Computed values

Mg-Pt-Al compound Mg5Pt6Al (Immm), (001) facet, 18.7 Å film; r2SCAN meta-GGA; density of states within about 0.2 eV of the Fermi level 0.316 states/eV per atom
Mo5Ag (P2/m); r2SCAN+SOC; density of states within about 0.2 eV of the Fermi level 0.573 states/eV per atom
Sc4TiN4 (I4/m); DFT (PBEsol); density of states within about 0.2 eV of the Fermi level 0.376 states/eV per atom; shear modulus (Hill average) 128.6 GPa; Young's modulus (Hill average) 311.4 GPa; elastic constant C11 354.4 GPa; elastic constant C12 85.25 GPa; elastic constant C13 93.48 GPa
Sc5 Si2 Te2, thin film exposing the (001) face, about 11 Å thick (on the ordered crystal's own axes), with Ga for the outermost Sc; HSE06 hybrid DFT; density of states within about 0.2 eV of the Fermi level 0.547 states/eV per atom
ZrSnTe4 (zirconium tin telluride) (P2/m); rVV10 (remark: doubtful); density of states within about 0.2 eV of the Fermi level 0.563 states/eV per atom
Ir-Co-Ni-Ga compound IrCo2NiGa4 (R-3m), (10-10) facet, 4.7 Å film; HSEsol; density of states within about 0.2 eV of the Fermi level 0.230 states/eV per atom; spin polarisation near the Fermi level 12.11 %; largest spin moment on one atom 1.958 μB
D019 MoCo3 (P63/mmc), (0001) surface, 4.0 Å film; DFT (PBEsol); density of states within about 0.2 eV of the Fermi level 1.280 states/eV per atom; spin polarisation near the Fermi level -53.53 %; largest spin moment on one atom 0.791 μB
SrPdRuGe2 (strontium palladium ruthenium germanide) (I-4m2), (100) facet, 6.3 Å film; r2SCAN meta-GGA; density of states within about 0.2 eV of the Fermi level 0.544 states/eV per atom
Nb-Pd compound NbPd (P4/mmm), (101) facet, 13.8 Å film; SCAN+rVV10; density of states within about 0.2 eV of the Fermi level 0.837 states/eV per atom
In3Se (indium selenide) (R-3m), (10-10) facet, 5.7 Å film; r2SCAN+D3(BJ); density of states within about 0.2 eV of the Fermi level 0.299 states/eV per atom
Ta-Rh compound TaRh3, thin film exposing the (111) face, about 11 Å thick, with Zn for the outermost Rh; DFT (PBEsol); density of states within about 0.2 eV of the Fermi level 0.648 states/eV per atom
Mg-Hf-In compound MgHf2In3 (P4/mmm), (110) facet, 6.6 Å film; vdW-DF3-opt1 (remark: doubtful); density of states within about 0.2 eV of the Fermi level 0.789 states/eV per atom
VRu3 (P63/mmc), (10-10) surface, 14.0 Å film; mBEEF; density of states within about 0.2 eV of the Fermi level 1.237 states/eV per atom
Sr-Hf-Pt compound SrHfPt (P4/nmm), (100) facet, 7.0 Å film; DFT (PBEsol); density of states within about 0.2 eV of the Fermi level 1.342 states/eV per atom
Fe-Pd-Au compound FePd2Au (P4/mmm); rMS-RPBEl; density of states within about 0.2 eV of the Fermi level 0.615 states/eV per atom; mean Fermi velocity 5.200 10⁵ m/s; spin polarisation near the Fermi level -57.17 %; largest spin moment on one atom 3.224 μB
Rh-Cu compound RhCu5 (P4/mmm), (110) facet, 3.7 Å film; HSE06 hybrid DFT; density of states within about 0.2 eV of the Fermi level 0.488 states/eV per atom